Calculated properties

GaN(0001), with OH on three in four of the top Ga atoms and H2O on the rest, etch step *Ga + *OH + HF(g) + H2O(g) → *Ga-F + H2O(g) + H2O(g) (HF turning OH into H2O, with H2O as the proton's relay), 1.05 nm² cell by rev-vdW-DF2//r2SCAN+rVV10 (remark: not checked against measurements; the polar slab has an unscreened field; the surface is metastable, as it has a lower form) -> overall reaction energy, separated reactants to separated products -0.22 eV, best-site net reaction energy including product desorption, relative to the separated reactants -0.33 eV, final-state energy before desorption, relative to the separated reactants -0.78 eV, E_des,total (both gaseous products) 0.56 eV
amorphous In2O3, O atom (of a hydroxyl; neighbours In at 2.19 Å (which has 5 O), In at 2.25 Å (5 O), In at 2.54 Å (6 O); H at 0.978 Å; 0.98 Å from the defect) at interstitial H (charge +1; as a hydroxyl; nearest metals In at 2.6 Å, In at 2.6 Å, In at 2.6 Å, In at 3.1 Å and In at 3.5 Å) by r²SCAN (remark: not checked against measurements; a learned potential made the glass; without the cell's charged background, about 0.2 eV higher per unit of positive charge; with the core hole its sign may differ) -> initial-state chemical shift of the O 1s binding energy from its mean in the defect-free film 1.08 eV, initial-state contribution to the O 1s binding energy shift, referenced to the same atom with no defect present 1.56 eV
Si(100) 2×1 with both atoms of every dimer bearing one H, etch step (*Si)2(*SiH)SiF + H2O(g) → (*Si)(*SiH)SiF(OH) + *SiH (H2O breaking the Si-Si back bond), 1.18 nm^2 surface supercell by transition-state theory on RPBE//r2SCAN+rVV10 (remark: r2SCAN+rVV10 missed its lab check on barriers) -> log10(rate/s⁻¹) per free site, from the gas at 1 Torr and 25 °C -22.9, log10(rate/s⁻¹) per free site, from the gas at 1 Torr and 250 °C -12.1, log10(rate/s⁻¹) per free site, from the gas at 1 Torr and 600 °C -6.2
aluminum nitride (P6_3mc), P on N's site at the I1 stacking fault on (0001), in the q = 0 charge state by PBEsol on r2SCAN geometries (remark: not checked against measurements) -> segregation energy at the site closest to the fault plane (negative = bound) -0.211 eV
gallium zinc oxide (amorphous, 2 Ga per 1 Zn), O atom (neighbours Ga at 1.84 Å (which has 4 O), Ga at 1.84 Å (4 O), Zn at 2.05 Å (4 O); 2.13 Å from the defect) at an O vacancy (charge +2; the missing O was bonded to 1 Ga and 2 Zn; nearest metals Ga at 1.9 Å, Zn at 2.9 Å, Ga at 2.9 Å, Zn at 3.0 Å and Zn at 3.1 Å) by r²SCAN (remark: not checked against measurements; a learned potential made the glass; without the cell's charged background, about 0.2 eV higher per unit of positive charge; with the core hole its sign may differ) -> initial-state chemical shift of the O 1s binding energy from its mean in the defect-free film 0.28 eV, initial-state contribution to the O 1s binding energy shift, referenced to the same atom with no defect present -0.48 eV
an isolated pair of neutral Cd and Sb atoms, lowest electronic state found, relative to the separate atoms by scalar-relativistic r2SCAN (remark: not checked against measurements) -> interatomic potential energy U(r) at r = 0.35 Å 9158.8 eV, interatomic potential energy U(r) at r = 0.4 Å 6356.7 eV, interatomic potential energy U(r) at r = 0.45 Å 4616.7 eV, interatomic potential energy U(r) at r = 0.5 Å 3439.4 eV, interatomic potential energy U(r) at r = 0.6 Å 1957.2 eV, interatomic potential energy U(r) at r = 0.7 Å 1132.1 eV
InAs (F-43m), coherent twin boundary on (111), a rotation twin, under 3% compressive strain along the plane's normal, counting the work against that constant stress by LDA on r2SCAN geometries (remark: not checked against measurements) -> fault energy per unit area 21.0 mJ/m²
wurtzite InN (P63mc), S on N's site, with the pure elements as reservoirs by rev-vdW-DF2 with HSE06 band edges (remark: an unsure finite-size correction; not converged with the cell's size; not checked against measurements) -> formation energy (E_F = E_g/2) -1.62 eV, q minimizing the formation energy E_f(q) at E_F = E_g/2 above the VBM 1 e
monoclinic HfO2(-111) fluorinated to 18.3 F atoms/nm², C atom (bonded to 3 H and N; one of 2 alike) of intact adsorbed SiMe3(NMe2), adsorption density 0.76 nm⁻² by r2SCAN ΔSCF on r2SCAN+rVV10 geometries (remark: its lab check passed, but had no case like this; the surface is metastable, as it has a lower form; a bond of the surface opens) -> C 1s binding energy (referenced to the vacuum level of the adsorbate-free surface, calibrated to one measured line) 292.69 eV
tetragonal (P4mm) PbTiO3(001) sandwiched between SrO-terminated SrRuO3(001) electrodes under short-circuit conditions, 17 cation planes thick, ending in TiO2, cubic perovskite SrRuO3 strained to fit the film, abrupt single-domain model, with Zr in place of all the outermost cations at its top interface by spin-polarized r2SCAN+rVV10 on geometries relaxed without spin (remark: not checked against measurements) -> energy of the up-polarized state relative to the down-polarized state 0.47 J m-2
Si dangling bond with three Si back-bonds in the near-interface region of Si(001) covered by HfO2, 0.7 Å into the Si from interface 2, the lower (001) face of Si against HfO2, Fermi level at the VBM of Si, against H2 molecules by r²SCAN (remark: one site in one model; not checked against measurements) -> formation energy in charge state +1, referenced to the H-passivated site 1.52 eV, formation energy in charge state 0, referenced to the H-passivated site 1.11 eV, formation energy in charge state -1, referenced to the H-passivated site 0.96 eV
AsH3⁺ + Al⁻ ion-pair channel in gas-phase electron–Al(AsH3) collisions by B2GP-PLYP-D3(BJ)//ωB97X-D3(BJ) (remark: not checked against measurements) -> thermodynamic energy threshold E_thr at 0 K 9.59 eV
surface reaction Ir(CH2CHCH2)2(ads) + O(ads) → Ir(CH2CHCH2)(CH2CHCH)(ads) + OH(ads) on Ir(211) by r2SCAN+rVV10//rev-vdW-DF2 (remark: the same calculation in rev-vdW-DF2 missed its lab check) -> activation energy relative to the separately adsorbed reactants 1.56 eV
W atom inserted into amorphous Ir45Ta55, geometry-optimized from the largest cavities, site average by r²SCAN (remark: not checked against measurements; a learned potential made the glass) -> formation energy with μ_W = E(bulk W) 0.84 eV, saddle-point solution energy of the lowest-barrier hop vs. bulk W 2.46 eV
TaN (P-6m2), cleavage on the (11-20) plane, WC-type structure by r²SCAN (remark: this method missed its lab check; r2SCAN probably overstates the clean faces' magnetism; leaves out plastic flow and lattice trapping) -> mode I critical stress intensity factor from the Griffith criterion, minimized over crack-front directions 1.99 MPa m^0.5, Griffith fracture toughness K_Ic (max. over crack front orientations) 2.05 MPa m^0.5
gaseous OsOF2, name: difluorooxoosmium by ωB97M-V//ωB97X-D3(BJ) (remark: not checked against measurements; spin-contaminated) -> anion vertical electron detachment energy (VEDE) 3.02 eV